Calculated properties

Formula; Symmetry; System; Functional; Result
Co6ZnGaPb4; P6/mmm; -; DFT (PBEsol); lowest zone-centre optic mode frequency (negative when imaginary) 36.46 cm^-1
AlB2-type ScB2; -; (0001) in-plane biaxial strain of +1.6%, no out-of-plane cell relaxation; r2SCAN meta-GGA; lowest zone-centre optic mode frequency (negative when imaginary) 399.4 cm^-1
MoO2Cl2; Cc; -; rVV10; lowest zone-centre optic mode frequency (negative when imaginary) 51.14 cm^-1
Hf3TiSe8; C2/m; -; r2SCAN meta-GGA; lowest zone-centre optic mode frequency (negative when imaginary) 46.93 cm^-1
BeZn2Te3; P3m1; 1 GPa; PBEsol+U+D3(BJ)-ATM; "lowest zone-centre optic mode frequency (negative when imaginary) 36.45 cm^-1; mean high-frequency relative permittivity 8.280; mean long-wavelength refractive index 2.878; n_e − n_o 0.025"
ordered Mg0.25Cd0.25Hg0.5Se; I-42m; [100] axis strained uniaxially by -0.8%; DFT (PBEsol); lowest zone-centre optic mode frequency (negative when imaginary) 23.23 cm^-1
CsVN2; Fd-3m; -; HSE06 hybrid DFT; lowest zone-centre optic mode frequency (negative when imaginary) 90.18 cm^-1
ordered Mg0.25Cd0.75Te; Pmm2; shear strain of +1.2% between the [001] and [010] directions; PET-OMat-S (machine-learned potential); lowest zone-centre optic mode frequency (negative when imaginary) 32.26 cm^-1
CuPt2Si; C2/m; -; DFT (PBEsol); "lowest zone-centre optic mode frequency (negative when imaginary) 18.10 cm^-1; EPC constant λ 0.347; mean free path l_e of conduction electrons at 300 K 9.578 nm"
Zr2InN; P63/mmc; -0.75% biaxial strain in the (0001) plane; PET-OMat-S (machine-learned potential); lowest zone-centre optic mode frequency (negative when imaginary) 61.05 cm^-1
TaRu3Ge2; P4/mmm; -0.8% uniaxial strain along [001]; PET-OMat-S (machine-learned potential); lowest zone-centre optic mode frequency (negative when imaginary) 58.15 cm^-1
CsAlC2O6; R-3; -; r2SCAN meta-GGA; "lowest zone-centre optic mode frequency (negative when imaginary) 72.82 cm^-1; direction-averaged lattice contribution to the thermal conductivity at 300 K 3.714 W/(m K); lattice thermal conductivity κ_⊥ (normal to c) at 300 K 4.754 W/(m K); lattice thermal conductivity κ_L along c at 300 K 1.633 W/(m K); κ_l,avg (300 K, no isotope scattering) 3.727 W/(m K)"